Simulation summary

| Crystal | Symmetry | Theory | Formation energy [eV per atom] |
|---|---|---|---|
| Ga5O7(OH) | P63mc | r²SCAN | -1.97 |